Simulation summary

| Formula | Space group | Case | Theory | Electronic density of states near the Fermi level (within about 0.2 eV) [states/eV per atom] |
|---|---|---|---|---|
| B2 ScRu | Pm-3m | (110) surface, 11.3 Å film | DFT-PBEsol | 0.880 |